- La,Si-codoped polar orthorhombic (Pca2_1) ZrO₂ with La on 6.25% and Si on 3.12% of the cation sites and compensating vacancies on 1.56% of the O sites, stress-free, single Zr₂₉La₂SiO₆₃ special quasirandom structure, collective polarization reversal through the nonpolar tetragonal intermediate: HSE06 on r2SCAN+rVV10 geometries (remark: not checked against measurements; probably an upper bound) polarization switching barrier 34.2 meV per formula unit
- GaN (wurtzite), Sc content 33.3% of all cation sites, Sc in alternate (0001) layers only, no applied stress, Ga₃₂Sc₁₆N₄₈ supercell, polarity inversion in 48 f.u. via the lowest-energy unconstrained route found: DFT-PBEsol (remark: not checked against measurements) polarization switching barrier 81.7 meV per formula unit
- B-substituted wurtzite AlN (8.33% cation-site substitution), (0001) film under 0% biaxial strain, one quasirandom Al₄₄B₄N₄₈ supercell, lowest of the unconstrained polarization-reversal paths found, 48 f.u. reversed: HSE06 on r2SCAN+rVV10 geometries (remark: not checked against measurements) polarization switching barrier 82.4 meV per formula unit
- HfO₂:Sr (Pca2₁, 3.12% cation-site substitution, 1.56% of O sites vacant for charge balance), (001) film with ε_xx = ε_yy = -2% in the film plane, one Hf₃₁SrO₆₃ SQS supercell, homogeneous reversal via space group Pbcm, O atoms traversing the cation planes: r2SCAN+rVV10 (remark: not checked against measurements) polarization switching barrier 142.6 meV per formula unit, energy difference between the reversed and initial states at fixed dopant positions -0.1 meV per formula unit, P_s along c (ΔP/2) 64.4 μC cm⁻²
- La,Sc-codoped polar orthorhombic (Pca2_1) Hf₀.₅Zr₀.₅O₂ with La on 3.12% and Sc on 3.12% of the cation sites and compensating vacancies on 1.56% of the O sites, no applied stress, one quasirandom Hf₁₅Zr₁₅LaScO₆₃ supercell, single-domain homogeneous reversal, Pbcm-mediated, O crossing from one side of the cation planes to the other: HSE06 on r2SCAN+rVV10 geometries (remark: not checked against measurements) polarization switching barrier 170.6 meV per formula unit
- polar orthorhombic (Pca21) Hf0.25Zr0.75O2 with uncompensated vacancies on 1.56% of the O sites, stress-free, one quasi-random Zr24Hf8O63 cell, lowest unconstrained path found for polarization reversal in 32 formula units: r2SCAN+rVV10 (remark: not checked against measurements; a path that begins at a vacancy wasn't tried) polarization switching barrier 49.3 meV per formula unit
- polar orthorhombic (Pca21) HfO2 with La on 3.12% of the cation sites and F on 1.56% of the anion sites, stress-free, one quasi-random Hf31LaO63F cell, lowest unconstrained path found for polarization reversal in 32 formula units: HSE06 on r2SCAN+rVV10 geometries (remark: not checked against measurements) polarization switching barrier 69.6 meV per formula unit
- Ge-alloyed polar Pca2₁ ZrO₂ with Ge on 6.25% of cation sites, (111) film, +1% biaxial strain, Zr₃₀Ge₂O₆₄ SQS cell, homogeneous polarization switching with polar and spacer layers interchanged: DFT-PBEsol (remark: not checked against measurements) polarization switching barrier 15.6 meV per formula unit, energy difference between the reversed and initial states at fixed dopant positions 0.0 meV per formula unit, P_s along c (ΔP/2) 42.1 μC cm⁻²
- Y-substituted wurtzite GaN (16.7% cation-site substitution), (0001) film under -1% biaxial strain, one quasirandom Ga₄₀Y₈N₄₈ supercell, lowest of the unconstrained polarization-reversal paths found, 48 f.u. reversed: DFT (r2SCAN) (remark: not checked against measurements) polarization switching barrier 91.8 meV per formula unit
- wurtzite AlN with Sc on 16.7% of the cation sites, with the dopants filling adjacent basal planes in turn, stress-free, Al40Sc8N48 cell, lowest unconstrained path found for polarization reversal in 48 formula units: DFT (LDA) (remark: not checked against measurements) polarization switching barrier 79.0 meV per formula unit
- Hf₀.₂₅Zr₀.₇₅O₂ in space group Pca2₁ (No. 29), zero pressure, single Zr₂₄Hf₈O₆₄ SQS realization, lowest switching path found with all atoms free to move independently, 32 f.u.: DFT (LDA) (remark: not checked against measurements; its saddle is one of uniform reversal) polarization switching barrier 45.7 meV per formula unit
- hexagonal wurtzite Al₀.₇₅Sc₀.₂₅N having Zn on 6.25% of its cation sites and compensating vacancies on 2.08% of its N sites, cell relaxed to zero stress, single Al₃₃Sc₁₂Zn₃N₄₇ SQS, all units switched together via the layered hexagonal phase: HSE06 on r2SCAN+rVV10 geometries (remark: not checked against measurements) polarization switching barrier 121.3 meV per formula unit
- La,Ga-codoped polar orthorhombic (Pca2_1) ZrO₂ with La on 3.12% and Ga on 3.12% of the cation sites and compensating vacancies on 1.56% of the O sites, stress-free, one SQS (Zr₃₀LaGaO₆₃), homogeneous switching, polar layers become spacers and spacers become polar: DFT-PBEsol (remark: not checked against measurements) polarization switching barrier 31.0 meV per formula unit, energy difference between the reversed and initial states at fixed dopant positions 16.3 meV per formula unit, P_s along c (ΔP/2) 47.9 μC cm⁻²
- Lu-substituted wurtzite GaN (16.7% cation-site substitution), (0001) film under +2% biaxial strain, one quasirandom Ga₄₀Lu₈N₄₈ supercell, lowest of the unconstrained polarization-reversal paths found, 48 f.u. reversed: HSE06 on r2SCAN+rVV10 geometries (remark: not checked against measurements) polarization switching barrier 81.8 meV per formula unit
- Ce-alloyed polar Pca2₁ Hf₀.₅Zr₀.₅O₂ with Ce on 9.38% of cation sites, stress-free, single Zr₁₅Hf₁₄Ce₃O₆₄ special quasirandom structure, collective polarization reversal through the nonpolar tetragonal intermediate: DFT (LDA) (remark: not checked against measurements) polarization switching barrier 36.6 meV per formula unit, energy difference between the reversed and initial states at fixed dopant positions 3.1 meV per formula unit, P_s along c (ΔP/2) 51.9 μC cm⁻²
- polar orthorhombic (Pca21) HfO2, (011) film at +3% biaxial strain, lowest unconstrained path found for polarization reversal in 32 formula units: r2SCAN+rVV10 (remark: not checked against measurements) polarization switching barrier 22.9 meV per formula unit
- wurtzite GaN with Lu on 33.3% of the cation sites, stress-free, one quasi-random Ga32Lu16N48 cell, lowest unconstrained path found for polarization reversal in 48 formula units: DFT-PBEsol (remark: not checked against measurements) polarization switching barrier 68.1 meV per formula unit
- La-doped polar orthorhombic (Pca2_1) ZrO₂ with La on 6.25% of cation sites, compensating vacancies on 1.56% and uncompensated vacancies on 1.56% of the O sites, stress-free, one SQS (Zr₃₀La₂O₆₂), homogeneous switching, polar layers become spacers and spacers become polar: HSE06 on r2SCAN+rVV10 geometries (remark: not checked against measurements) polarization switching barrier 40.9 meV per formula unit
- polar orthorhombic (Pca21) HfO2 with Sc on 6.25% of the cation sites, compensating vacancies on 1.56% of the O sites and uncompensated vacancies on 1.56% of the O sites, stress-free, one quasi-random Hf30Sc2O62 cell, uniform polarization reversal with oxygen crossing the cation planes, through Pbcm: DFT-PBEsol (remark: not checked against measurements) polarization switching barrier 164.9 meV per formula unit, energy difference between the reversed and initial states at fixed dopant positions 11.1 meV per formula unit, P_s along c (ΔP/2) 67.1 μC cm⁻²
- In-substituted wurtzite Al₀.₇₅Sc₀.₂₅N (4.17% cation-site substitution), zero pressure, single Al₃₄Sc₁₂In₂N₄₈ SQS realization, lowest switching path found with all atoms free to move independently, 48 f.u.: DFT-PBEsol (remark: not checked against measurements) polarization switching barrier 72.4 meV per formula unit
- wurtzite AlN alloyed with Ca and Ta at 4.17% and 2.08% of the cation sites, respectively, zero pressure, single Al₄₅Ca₂TaN₄₈ SQS realization, lowest switching path found with all atoms free to move independently, 48 f.u.: DFT (r2SCAN) (remark: not checked against measurements) polarization switching barrier 82.0 meV per formula unit
- orthorhombic Pca2₁ HfO₂ with Zr on 75% of cation sites, the dopants ordered in consecutive neighbouring cation planes perpendicular to the polar phase's a axis, no applied stress, Zr₂₄Hf₈O₆₄ supercell, polarity inversion in 32 f.u. via the lowest-energy unconstrained route found: DFT (r2SCAN) (remark: not checked against measurements) polarization switching barrier 49.2 meV per formula unit
- HfO₂:B (Pca2₁, 12.5% cation-site substitution, 3.12% of O sites vacant for charge balance), zero pressure, single Hf₂₈B₄O₆₂ SQS realization, lowest switching path found with all atoms free to move independently, 32 f.u.: r2SCAN+rVV10 (remark: not checked against measurements; the saddle is unconfirmed) polarization switching barrier 49.2 meV per formula unit
- polar orthorhombic (Pca21) HfO2 with In on 6.25% of the cation sites and Nb on 6.25% of the cation sites, stress-free, one quasi-random Hf28In2Nb2O64 cell, lowest unconstrained path found for polarization reversal in 32 formula units: r2SCAN+rVV10 (remark: not checked against measurements) polarization switching barrier 51.8 meV per formula unit
- Al,Ta-codoped polar orthorhombic HfO₂ (Pca2₁) with 3.12% Al and 3.12% Ta on the cation sites, zero pressure, single Hf₃₀AlTaO₆₄ SQS realization, lowest switching path found with all atoms free to move independently, 32 f.u.: HSE06 on r2SCAN+rVV10 geometries (remark: not checked against measurements) polarization switching barrier 54.9 meV per formula unit
- Y-substituted wurtzite Al₀.₆₇Sc₀.₃₃N (2.08% cation-site substitution), cell relaxed to zero stress, single Al₃₁Sc₁₆YN₄₈ SQS, all units switched together via the layered hexagonal phase: DFT-PBEsol (remark: not checked against measurements) polarization switching barrier 56.6 meV per formula unit, energy difference between the reversed and initial states at fixed dopant positions 3.9 meV per formula unit
- polar o-phase of HfO₂ (Pca2_1) with Sn substituting 3.12% of the cations and 1.56% of the O sites left vacant without charge compensation, no applied stress, one quasirandom Hf₃₁SnO₆₃ supercell, single-domain homogeneous reversal, Pbcm-mediated, O crossing from one side of the cation planes to the other: r2SCAN+rVV10 (remark: not checked against measurements) polarization switching barrier 156.4 meV per formula unit, energy difference between the reversed and initial states at fixed dopant positions 0.0 meV per formula unit, P_s along c (ΔP/2) 67.5 μC cm⁻²
- C-alloyed polar Pca2₁ HfO₂ with C on 6.25% of cation sites, no applied stress, one quasirandom Hf₃₀C₂O₆₄ supercell, single-domain homogeneous reversal, Pbcm-mediated, O crossing from one side of the cation planes to the other: HSE06 on r2SCAN+rVV10 geometries (remark: not checked against measurements) polarization switching barrier 285.8 meV per formula unit
- wurtzite AlN with Ge on 6.25% of the cation sites and compensating vacancies on 2.08% of the cation sites, stress-free, one quasi-random Al44Ge3N48 cell, uniform polarization reversal through the layered hexagonal structure: DFT (r2SCAN) (remark: not checked against measurements) polarization switching barrier 235.7 meV per formula unit, energy difference between the reversed and initial states at fixed dopant positions 1.8 meV per formula unit, P_s along c (ΔP/2) 134.5 μC cm⁻²
- ZrO₂:Co (Pca2₁, 6.25% cation-site substitution, 3.12% of O sites vacant for charge balance), zero pressure, single Zr₃₀Co₂O₆₂ SQS realization, lowest switching path found with all atoms free to move independently, 32 f.u.: DFT (r2SCAN) (remark: not checked against measurements; its saddle is one of uniform reversal) polarization switching barrier 20.4 meV per formula unit
- B-substituted wurtzite Al₀.₆₇Sc₀.₃₃N (16.7% cation-site substitution), (0001) film under 0% biaxial strain, one quasirandom Al₂₄Sc₁₆B₈N₄₈ supercell, lowest of the unconstrained polarization-reversal paths found, 48 f.u. reversed: HSE06 on r2SCAN+rVV10 geometries (remark: not checked against measurements) polarization switching barrier 62.7 meV per formula unit
- polar o-ZrO₂ co-doped with cation-site Sc (6.25%) and anion-site F (3.12%), no applied stress, one quasirandom Zr₃₀Sc₂O₆₂F₂ supercell, single-domain homogeneous reversal, Pbcm-mediated, O crossing from one side of the cation planes to the other: DFT (LDA) (remark: not checked against measurements) polarization switching barrier 125.7 meV per formula unit, energy difference between the reversed and initial states at fixed dopant positions 0.0 meV per formula unit, P_s along c (ΔP/2) 64.6 μC cm⁻²